Compound; Symmetry; Functional; Volume [A^3/atom]
SiSbTe3; R-3; r2SCAN+D3(BJ); 32.4
WPdSi; Pnma; DFT (PBEsol); 14.1
Ta3V2Ni; Cmmm; PET-OMat-S (machine-learned potential); 15.4
NaTlCl4; I41/a; TM; 25.6